First-principles data

Task: estimate the DFT-r2SCAN result for FeSbO4 in Cmmm (+2.4% uniaxial strain along [010], other dimensions held).
Answer: magnetic moment per atom 0.0 μB per atom